First-principles data

Task: estimate the r²SCAN+rVV10 result for Na₂USe₃ [C2/m].
Answer: closest U–Se contact distance 2.83 Å and closest Na–Se contact distance 2.91 Å

Q: What does r2SCAN give for Mg₆Pd₅Sb [Immm]?
A: The closest Mg–Pd contact distance is 2.68 Å and the closest Mg–Sb contact distance is 2.92 Å.

Q: What does r²SCAN+U give for CuHBS₃O₁₂ [P1̄]?
A: The closest H–O contact distance is 1.02 Å, the closest S–O contact distance is 1.43 Å, the closest B–O contact distance is 1.45 Å and the closest Cu–O contact distance is 1.94 Å.

Task: estimate the r2SCAN result for TlBi₂PuO₈ [C2/m].
Answer: closest Pu–O contact distance 1.86 Å, closest Tl–O contact distance 2.02 Å and closest Bi–O contact distance 2.13 Å

Task: estimate the r2SCAN result for Ba₅Ag₂Bi [I4/mcm].
Answer: nearest-neighbour Ag–Ag distance 3.10 Å, closest Ba–Ag contact distance 3.50 Å and closest Ba–Bi contact distance 3.79 Å

Task: estimate the r²SCAN+U result for SrNi₂TeO₆ [R3].
Answer: closest Te–O contact distance 1.92 Å, closest Ni–O contact distance 2.04 Å and closest Sr–O contact distance 2.39 Å

Q: What does r2SCAN give for Zr₄IrPd [P4/mcc]?
A: The nearest-neighbour Pd–Pd distance is 2.79 Å and the closest Zr–Ir contact distance is 2.79 Å.

Task: estimate the r²SCAN+rVV10 result for Rb₅AuO₂Se [P4/mmm].
Answer: closest Au–O contact distance 2.00 Å, closest Rb–O contact distance 2.68 Å and closest Rb–Se contact distance 3.64 Å

Task: estimate the r2SCAN result for Mg₄Ag₁₅Sn [P4/mmm].
Answer: nearest-neighbour Ag–Ag distance 2.90 Å, closest Mg–Ag contact distance 2.90 Å and closest Ag–Sn contact distance 2.94 Å

Q: What does r2SCAN give for FeNiPt₂ [P4/mmm]?
A: The closest Ni–Pt contact distance is 2.64 Å and the closest Fe–Pt contact distance is 2.67 Å.

Q: What does r²SCAN+rVV10 give for KAgSn₂Br₆ [P1]?
A: The closest Sn–Br contact distance is 2.70 Å, the closest Ag–Br contact distance is 2.80 Å and the closest K–Br contact distance is 3.32 Å.

Task: estimate the r2SCAN result for IrWO6 [P21/c].
Answer: closest Ir–O contact distance 1.88 Å and closest W–O contact distance 1.89 Å

Q: What does r2SCAN give for TlCaO₂Br [P2₁/m]?
A: The closest Tl–O contact distance is 2.06 Å, the closest Ca–O contact distance is 2.29 Å and the closest Tl–Br contact distance is 2.84 Å.

Task: estimate the r2SCAN result for TlLuBeS₃ [Cmcm].
Answer: closest Be–S contact distance 2.09 Å, closest Lu–S contact distance 2.65 Å and closest Tl–S contact distance 3.23 Å

Task: estimate the r²SCAN+rVV10 result for C17H16O [P21].
Answer: closest C–H contact distance 1.08 Å, nearest-neighbour C–C distance 1.34 Å and closest C–O contact distance 1.36 Å

Task: estimate the r²SCAN+rVV10 result for MgInAs [R3̄m].
Answer: closest Mg–As contact distance 2.61 Å and closest In–As contact distance 3.07 Å

Q: What does r2SCAN give for TlCd₂F₅ [Cmcm]?
A: The closest Cd–F contact distance is 2.21 Å and the closest Tl–F contact distance is 2.61 Å.

Task: estimate the r²SCAN+rVV10 result for Rb₃USe₄ [P2/c].
Answer: closest U–Se contact distance 2.69 Å and closest Rb–Se contact distance 3.28 Å

Q: What does r²SCAN+rVV10 give for RbLiZrTe₃ [P2₁/m]?
A: The closest Li–Te contact distance is 2.72 Å, the closest Zr–Te contact distance is 2.83 Å and the closest Rb–Te contact distance is 3.61 Å.

Q: What does r2SCAN give for RbK₂TbV₂O₈ [P3̄m1]?
A: The closest V–O contact distance is 1.65 Å, the closest Tb–O contact distance is 2.26 Å, the closest K–O contact distance is 2.59 Å and the closest Rb–O contact distance is 3.07 Å.

Task: estimate the r2SCAN result for ScHf₃Zr₃ [P6₃/m].
Answer: nearest-neighbour Hf–Hf distance 3.13 Å, closest Hf–Zr contact distance 3.14 Å and closest Sc–Zr contact distance 3.17 Å

Task: estimate the r2SCAN result for Co₄RuGa₅ [P4/mmm].
Answer: closest Co–Ga contact distance 2.47 Å and closest Ru–Ga contact distance 2.56 Å

Task: estimate the r2SCAN result for Mg3Si2 [P4/mbm].
Answer: nearest-neighbour Si–Si distance 2.33 Å and closest Mg–Si contact distance 2.75 Å

Task: estimate the r2SCAN result for Au₅Zn₃ [P4/mmm].
Answer: closest Au–Zn contact distance 2.67 Å

Task: estimate the r²SCAN+rVV10 result for Ba3PdO [C2/c].
Answer: closest Ba–O contact distance 2.43 Å and closest Ba–Pd contact distance 3.15 Å

Task: estimate the r²SCAN+rVV10 result for RhF6 [Pnma].
Answer: closest Rh–F contact distance 1.83 Å

Q: What does r2SCAN give for Na₃CeZr₂S₆ [C2/m]?
A: The closest Zr–S contact distance is 2.62 Å, the closest Na–S contact distance is 2.77 Å and the closest Ce–S contact distance is 2.80 Å.

Q: What does r²SCAN+rVV10 give for C₁₁H₈ClN₃O [P1̄]?
A: The closest H–N contact distance is 1.02 Å, the closest C–H contact distance is 1.08 Å, the closest C–O contact distance is 1.23 Å, the closest C–N contact distance is 1.33 Å, the nearest-neighbour C–C distance is 1.38 Å and the closest C–Cl contact distance is 1.74 Å.

Q: What does r2SCAN give for Nb₆Mo₅Cu [Immm]?
A: The closest Nb–Mo contact distance is 2.75 Å and the closest Nb–Cu contact distance is 2.79 Å.

Q: What does r2SCAN give for L10 NiPd [P4/mmm]?
A: The closest Ni–Pd contact distance is 2.61 Å.

Q: What does r2SCAN give for GdNiGe [Pnma]?
A: The closest Ni–Ge contact distance is 2.46 Å and the closest Gd–Ni contact distance is 2.91 Å.

Q: What does r2SCAN give for LaScRhSi₂ [I4̄m2]?
A: The nearest-neighbour Si–Si distance is 2.44 Å, the closest Rh–Si contact distance is 2.62 Å, the closest Sc–Si contact distance is 2.62 Å and the closest La–Si contact distance is 3.21 Å.